First-principles data

## Zn3S2Se (P-4m2)
PBEsol results
hole eff. mass (directional harmonic avg.): 0.349 m_0

## In3Al2P3Sb2 (Imm2), +1% strain along [100], no Poisson relaxation
r2SCAN results
CBM effective mass: 0.10 m_0